{"compound": "α-cristobalite SiO2(101) with a single-silanol density of 4.9 nm⁻²", "system": "band of the O-H stretch of weakly hydrogen-bonded OH bonded to Si (one mode per cell) at the reacting site after the step O-HfCl3* + glycol → O-HfCl2(OCH2CH2OH)* + HCl (earlier: HfCl4 binds at O-H and loses Cl as HCl), 1.6 nm² supercell", "method": "r2SCAN+rVV10", "remark": "not checked against measurements; the product may have lower forms", "infrared band strength per cell for out-of-plane polarisation [km/mol]": 11}